Simulation summary

Compound; Symmetry; Method; Remark; Electron effective mass [m_e]
CsRbSiH6; F-43m; PBEsol; -; 0.43
PbSiTeO6; P312; r2SCAN; -; 0.49
K2Na2ThS4; C2/m; HSE06; doubtful; 0.93
CsAuSe; Cmcm; vdW-DF-C09; -; 0.29
AsSeI; P21/m; rev-vdW-DF2; -; 0.20
CsRbSe; P42/mmc; PBEsol; -; 0.32
CsY2TlTe4; P-6m2; r2SCAN; -; 0.56
SiC3O8; C2; r2SCAN; -; 0.73
MgCdZnS3; P3m1; r2SCAN; -; 0.21
Hg3MgSSe3; Pm; r2SCAN; doubtful: the gap is so narrow that the bands may be inverted; 0.04
CsKSe; R-3m; r2SCAN; -; 0.35
BeGePAs; I212121; LDA; -; 0.33
MgCd3SeTe3; P3m1; r2SCAN; -; 0.14
Sb2Sc2SeS3Te2; Cm; rVV10; -; 0.77
TaNb3N4O4; Cm; r2SCAN; doubtful; 1.51
ordered MgSe0.5Te0.5; P4/mmm; vdW-DF2; -; 0.21